DFT results

NbO8Ti2Zr (Pmm2)
functional: MACE-MPA-0 (machine-learned potential)
formation energy: -3.01 eV per atom

CdPb2S2Se (P3m1)
functional: PET-MAD-S 1.6 (machine-learned potential)
formation energy: -0.69 eV per atom

Ga2SeTe3Tl2 (Pma2)
functional: WC
remark: doubtful: it includes the strain energy of another functional's geometry
formation energy: -0.37 eV per atom

Li2NPPb (P4/mmm)
functional: DFT-PBE
formation energy: 0.00 eV per atom

C5NSc6 (C2/m)
functional: DFT (LDA)
formation energy: -0.56 eV per atom

Co5NiRu2 (P4/mmm)
functional: DFT-r2SCAN
remark: doubtful: it includes the strain energy of another functional's geometry
formation energy: 0.16 eV per atom

NSiTaW (Pmm2)
functional: DFT (LDA)
formation energy: -0.43 eV per atom

ordered In0.25Ga0.75Se (P3m1)
functional: PBE+rVV10L
remark: doubtful: it includes the strain energy of another functional's geometry
formation energy: -0.52 eV per atom

Zr5S7Se3 (P3m1)
functional: SevenNet-l3i5 (machine-learned potential)
remark: doubtful: it includes the strain energy of another functional's geometry
formation energy: -1.43 eV per atom

AgB (P6_3/mmc)
functional: r2SCAN+rVV10
formation energy: 0.45 eV per atom

Al6La (P4/nbm)
functional: DFT-PBEsol
formation energy: -0.20 eV per atom

FeB-type zirconium monosilicide
functional: DFT (LDA)
formation energy: -1.03 eV per atom
measured: formation enthalpy -37 kcal/mol, or -0.802 eV/atom (FeB type, 298 K)